bare (110)-oriented tungsten surface, surface W atom (bonded to 10 W, and to O of the adsorbate; level with the adsorbate-free surface's top heavy atom; one of 2 alike) beside the adsorbed product of the step H2O → OH* + H* (H2O dissociates at a bond to H), coverage = 0.88/nm2 / PBEsol ΔSCF on r2SCAN+rVV10 geometries (remark: its lab check passed, but had no case like this; the product may have lower forms) / W 4f7/2 core-level binding energy relative to E_F (calibrated against one experimental peak) 31.29 eV / ΔBE(W 4f7/2) vs. the substrate peak -0.10 eV